First-principles data

Formula	Space group	Method	Cell volume per atom [Å³ per atom]
InAu7O4	C2/m, #12	DFT (PBE)	19